Calculated properties

Formula; Space group; Method; Result
AlAgSiS4; I-4; DFT (r2SCAN); incompressibility 44 GPa
Tl2SnCl6 (thallium hexachlorostannate); Fm-3m; derived from r2SCAN and from the RPA on the volume (on r2SCAN's orbitals); decrease in size with the random phase approximation 3.6 %